{"compound": "CoPt₇", "space_group": "No. 225", "system": "+2% biaxial strain in the (001) plane", "method": "MS0", "average volume per atom [Å³ per atom]": 14.5}
{"compound": "CaKO₆Ta₂", "space_group": "No. 225", "method": "HSE", "calculated band gap [eV]": 0.00}
{"compound": "MoRh", "space_group": "No. 38", "method": "HSE", "remark": "doubtful: it includes the strain energy of another functional's geometry", "formation energy from the elements [eV atom⁻¹]": -0.15}
{"compound": "GeMn₂Sn", "space_group": "No. 107", "system": "+3% biaxial strain in the (001) plane", "method": "r²SCAN", "average volume per atom [Å³ per atom]": 15.5}